Simulation summary

compound  space group  system  functional  result
orthorhombic InScN₂  Pmm2, No. 25  neutral missing N atom (VN) (site 2 of 6), 24-atom supercell, referenced to the pure elements  GGA-PBEsol  energy of formation 3.01 eV
trigonal Al₂InAsSb₂(112̄0) slab  P3m1, No. 156  t_film = 6.6 Å  HSE  electron affinity 4.58 eV
trigonal Ga₃InSe₄  P3m1, No. 156  neutral missing Se atom (VSe) (site 2 of 4), cell size N_atoms = 32  HSE06@PBE  computed energy gap between occupied and unoccupied states 0.616 eV
orthorhombic TiHfSrPbO₆  Pmm2, No. 25  -  GGA-PBEsol  lattice parameter a 5.616 Å; lattice parameter b 5.639 Å; unit-cell parameter c 4.154 Å